crystal; space group; system; functional; DOS within ~0.4 eV of EF [states/eV per atom]
Ir4LaB4; P4_2/n; substitutional P impurity at the B site, 1 in 16; PBEsol; 0.332